Calculated properties

We ran DFT (r2SCAN) on an O atom (bonded to 1 In, 1 Ga and 1 Zn; to 2 In and 1 Zn without the defect; 1.89 Å from the defect) at an O vacancy (charge +2; the missing O was bonded to 2 In, 1 Ga and 1 Zn; nearest metals Ga at 2.0 Å, Zn at 2.0 Å, In at 2.2 Å, In at 2.7 Å and In at 2.8 Å) in reduced-density amorphous InGaZnO$_4$ (ρ = 5.53 g cm⁻³) (remark: not checked against measurements; a learned potential made the glass; without the cell's charged background, about 0.2 eV higher per unit of positive charge; with the core hole its sign may differ) and found that its initial-state O 1s binding-energy shift (relative to its element's mean in the defect-free film) is 0.19 eV and its initial-state O 1s binding-energy shift (relative to the same atom without the defect) is 0.40 eV.